Calculations on an In atom (neighbours O at 2.05, 2.06, 2.19, 2.30 and 2.32 Å; nearest metal Zn at 2.94 Å) in a-InGaZnO (In:Ga:Zn = 3:1:2) (defect-free, quenched sample 1) with LAK ΔSCF on r2SCAN geometries (remark: not checked against measurements; a learned potential made the glass) yield a core-level In 3d binding-energy shift (relative to its element's mean in the defect-free film) of 0.29 eV.
With rev-vdW-DF2//r2SCAN+rVV10, we obtain for the reaction H2O(g) → OH* + H* (dissociative adsorption) at the two atoms of one dimer (bare Ge and bare Ge) on clean Si(001)-2x1 (2.36 nm² cell) (remark: r2SCAN+rVV10 missed its lab check on barriers) a transition-state energy (relative to the separated reactants) of 0.30 eV and a reverse barrier of 1.28 eV.
With harmonic transition-state theory on r2SCAN+rVV10//rev-vdW-DF2, we obtain for cyclo[CCHCH(O)CH₂CH₂CH]* → cyclo[CCCH₂CH₂CH(O)CH]* + H* on W(110) (remark: the same calculation in rev-vdW-DF2 missed its lab check on barriers) a log10 of the forward rate constant in s⁻¹ (200 °C) of 11.2, a log10 of the forward rate constant in s⁻¹ (300 °C) of 11.6, a log10 of the forward rate constant in s⁻¹ (400 °C) of 11.9 and a log10 of the backward rate constant in s⁻¹ (300 °C, per site at unit coverages) of 1.4.
Calculations on the N(O)–V(O) center in hafnon (hafnium(IV) silicate) (charge +1, atom: O with 2 Si at 1.65 to 1.83 Å and 1 Hf at 2.25 Å, 3.0 Å from the defect) with HSE06 ΔSCF on r2SCAN geometries (remark: such values missed their lab check) yield a core-level O 1s binding-energy shift (relative to the perfect crystal) of 1.14 eV.
Calculations on polar orthorhombic (Pca21) HfO2 with Ta on 12.5% of the cation sites and N on 6.25% of the anion sites (stress-free, one quasi-random Hf28Ta4O60N4 cell) with DFT (r2SCAN) yield a mean static permittivity (at fixed strain) of 23.5, a static permittivity along the long axis a (at fixed strain) of 20.7, a static permittivity along b (at fixed strain) of 24.9 and a static permittivity along the polar axis c (at fixed strain) of 24.8.
With transition-state theory on HSE06-D3(BJ)//r2SCAN+rVV10, we obtain for the etch step *OH + *OH → *O + H2O(g) (H2O forming from OH and a neighbouring OH; once the site has reacted with 2 HF) on bare tetragonal SrTiO3(001), TiO2-ended (1.21 nm² cell) (remark: not checked against measurements; the initial surface may have a lower form; the products lie above the transition state) a log10 of the rate constant of crossing the barrier in s⁻¹ (25 °C) of -1.5, a log10 of the rate constant of crossing the barrier in s⁻¹ (250 °C) of 4.6 and a log10 of the rate constant of crossing the barrier in s⁻¹ (600 °C) of 7.9.
Calculations on the Ru(Zr) defect in monoclinic zirconium(IV) oxide (net spin 2 μB at charge 0 and 1 μB at charge -1) with DFT (r2SCAN) (remark: such energies were too low in their lab check) yield a vertical emission energy if radiative (electron capture at charge 0) of 1.15 eV and a vertical photoionization energy (electron release from charge -1) of 2.65 eV.
Calculations on an O atom (bonded to 2 In and 1 Ga; 3.45 Å from the defect) at an O vacancy holding one H (charge +1; as H on metal; the missing O was bonded to 2 In and 1 Ga; nearest metals Ga at 2.0 Å, In at 2.1 Å, In at 2.7 Å, Ga at 3.0 Å and Zn at 3.3 Å) in low-density a-InGaZnO₄ (ρ = 5.53 g/cm³) with LAK on r2SCAN geometries (remark: such values missed their lab check; a learned potential made the glass) yield a quadrupole coupling C_Q of ¹⁷O of 4.78 MHz.